Simulation summary

Crystal  Symmetry  System  Theory  d(Si–O) for the 2 closest O atoms [Å]  Si–O bond-stretching stiffness for each of the 2 O atoms closest to Si [eV/Å²]  Distance between Si and its 3rd closest O neighbor [Å]  Si–O stretching force constant for the 3rd nearest O atom [eV/Å²]  Interatomic distance r(Si–O) to the 4th closest O atom [Å]  Si–O stretching force constant for the 4th nearest O atom [eV/Å²]
monoclinic HfO2  P2_1/c, #14  Si_Hf, net charge -2 e  DFT (PBEsol)  1.78  7.0  1.84  3.7  2.64  0.4